{"formula": "α-cristobalite SiO2(101) with 4.9 single silanols per nm²", "case": "surface O atom (bonded to H and Si, and to Mg of the adsorbate; 0.1 Å above the adsorbate-free surface's top heavy atom) beside intact adsorbed Mg(EtCp)2, coverage 0.61 per nm²", "xc": "r²SCAN ΔSCF on r²SCAN+rVV10 geometries", "remark": "its lab check passed, but had no case like this", "O 1s BE (vs. E_vac of the adsorbate-free surface, one-point calibration to experiment) [eV]": 538.67, "O 1s binding energy shift relative to the substrate peak [eV]": 0.70, "ΔBE_initial(O 1s) vs. substrate peak [eV]": 0.56, "final-state component of the O 1s CLS (referenced to the substrate line) [eV]": 0.14}